{"compound": "interstitial F in amorphous In-Ga-Zn oxide (In:Ga:Zn = 3:1:2)", "system": "at a site where it rests at charge -1 as a fluoride ion, with F bonded to In at 2.17 Å, In at 2.26 Å, Fermi level at the conduction band minimum, against ½F2", "method": "HSE", "remark": "a learned potential made the glass; not checked against measurements; one site in one model", "charged-state formation energy (q = -1) [eV]": -3.68}
{"compound": "gas-phase reaction [CoCl2]2 → 2 CoCl2", "method": "ωB97M(2)//PBE0-D3(BJ)", "remark": "not checked against measurements; a ground state's spin is unsure", "heat of dissociation at 298 K [kJ mol⁻¹]": 124.8}
{"compound": "elementary step MoOCl4* → MoCl4* + O* on H-covered Mo(110) with 10.7 preadsorbed H atoms per nm²", "system": "simulation cell of 1.12 nm² in the surface plane", "method": "optB88-vdW//rev-vdW-DF2", "remark": "the same calculation in rev-vdW-DF2 missed its lab check on clean surfaces' barriers; the layer rearranges into a higher form than its reference, and a lower one may exist; no saddle, as the path falls straight to the products", "highest energy on the proposed pathway, relative to the vapour-phase reactant [eV]": -4.19}
{"compound": "outdiffusion of fluorine at the TaSi2(10-12) surface with Si termination", "system": "fluorine at 1.0 atoms per nm², moving from its lowest energy minimum at depths of 2.15 to 4.3 Å to its lowest at depths up to 2.15 Å", "method": "rev-vdW-DF2", "remark": "not checked against measurements; a host atom moved far off its site; the saddle leads to a state with a displaced host atom", "energy barrier for the entire pathway, neglecting zero-point vibrational energy [eV]": 0.61, "ZPE correction to the activation energy [eV]": 0, "pre-exp. factor (300 °C) [s⁻¹]": 4e+12}